First-principles data

According to TM, Fe2Pt2CuNi2 (space group C2/m) has a density of states within about 0.2 eV of the Fermi level of 0.798 states/eV per atom, a spin polarisation near the Fermi level of -58.45 % and a largest spin moment on one atom of 2.854 μB. According to GGA-PBEsol, AuCuZn2 (space group Pmmn) (-2.4% biaxial strain in the (001) plane) has a density of states within about 0.2 eV of the Fermi level of 0.285 states/eV per atom, an energy relative to the unstrained cell of 3.765 meV/atom and a mean in-plane stress, positive in tension of -2.195 GPa. At the r²SCAN level, HfPdCdAl (space group F-43m) shows a density of states within about 0.2 eV of the Fermi level of 0.337 states/eV per atom, a mean Fermi velocity of 7.000 10⁵ m/s, a shear modulus (Hill average) of 22.59 GPa, a Young's modulus (Hill average) of 64.17 GPa, an elastic constant C11 of 142.3 GPa and an elastic constant C12 of 130.1 GPa. At the r2SCAN-L level, Pd4Cu3Ge (space group I4/mmm) (+2.4% biaxial strain in the (001) plane, other dimensions held) shows a density of states within about 0.2 eV of the Fermi level of 0.336 states/eV per atom. At the HSE level, Ti6MoCu (space group Pmmm) shows a density of states within about 0.2 eV of the Fermi level of 0.912 states/eV per atom. At the BEEF-vdW level, orthorhombic Ge$_5$Si$_4$C (space group Imm2, No. 44) (+0.5% (001) biaxial strain) shows a density of states within about 0.2 eV of the Fermi level of 0.073 states/eV per atom. According to GGA-PBEsol, monoclinic Sr$_2$WAgO$_6$ (space group C2/m, No. 12) has a density of states within about 0.2 eV of the Fermi level of 0.302 states/eV per atom. According to DFT-LDA, Pt2Pd3Si4 (space group P3m1) has a density of states within about 0.2 eV of the Fermi level of 0.414 states/eV per atom.